formula, symmetry, theory, result
La5 S1 Se5, "C2/m, monoclinic", r²SCAN+rVV10, principal component of the electric field gradient at the sulfur site 0.87 ×10²¹ V/m²; electric field gradient asymmetry η at the sulfur nucleus 0.87; abs(CQ) for S 1.46 MHz; highest NQR transition frequency for S 0.815 MHz
Ba1 F6 Si1, "R-3m, rhombohedral", r²SCAN, principal component of the electric field gradient at the barium site 9.80 ×10²¹ V/m²; electric field gradient asymmetry η at the barium nucleus 0.00; abs(CQ) for Ba 56.0 MHz; highest NQR transition frequency for Ba 28.0 MHz; principal component of the electric field gradient at the silicon site -0.21 ×10²¹ V/m²; electric field gradient asymmetry η at the silicon nucleus 0.00